Computed values

tetragonal strontium silver oxide (SrAgO2) in P4/mmm / DFT-r2SCAN / reaction energy for O2 evolution: 1.29 eV per molecule / mass of O2 liberated in step 1 per unit mass of starting material: 3.5 %
hexagonal silver niobium sulfide (AgNbS2) in P63/mmc / DFT-HSE06 / calculated bandgap: 0.43 eV
hexagonal LiSc6Mg intermetallic in P-6m2 / DFT-PBE / net magnetization: 0.00 μB per atom
Fe3O2(PO4)(OH) in P1 / r2SCAN+U+rVV10 / E_f: -1.82 eV per atom